HISS run on SrMn2F6 [P-31m], (10-11) surface, 3.5 Å film finished: ionization energy = 7.32 eV
HISS+SOC run on tetragonal ordered In0.8Ga0.2P0.8As0.2 (100) surface [I-4m2, tetragonal], 8.2 Å film finished: ionization energy = 5.75 eV
DFT (PBEsol) run on RbBaBr3 [Pmmn], (100) surface, 12.2 Å film finished: ionization energy = 5.46 eV
DFT (PBEsol) run on tetragonal AgRbI2 (100) surface [I-4m2, tetragonal], 4.5 Å film finished: ionization energy = 5.34 eV
hybrid DFT (HSE06) run on YNbN2O [Pmc21], (010) surface, 18.5 Å film finished: ionization energy = 5.76 eV
HISS+SOC run on cubic BiHgBaNa (110) surface [F-43m, cubic], 8.5 Å film finished: ionization energy = 3.35 eV
DFT (r2SCAN) run on monoclinic WYN3 (001) surface [C2/c, monoclinic], 8.7 Å film finished: ionization energy = 5.70 eV
hybrid DFT (HSE06) run on tetragonal AlTlPo2 (101) surface [I4/mcm, tetragonal], 10.7 Å film finished: ionization energy = 5.05 eV